Computed values

Calculations on BaGa2Ge2O8 [P21/c] with HSE06 yield a high-frequency dielectric constant of 2.74.
With r²SCAN0, we obtain for Zr2Co [I4/mcm] a unit-cell parameter a of 6.390 Å and a c of 5.839 Å. In the lab, it shows a = 6.367, c = 5.513 Å (CuAl2 type).
With AM05, we obtain for Ga1 Hf1 Pd2 [#225] a heat of formation of -0.8 eV atom⁻¹.
Calculations on Ca1 O6 V2 [#12] with LDA (remark: of the electrons alone, at long wavelengths) yield an index of refraction of 2.06 and a birefringence magnitude of 0.262.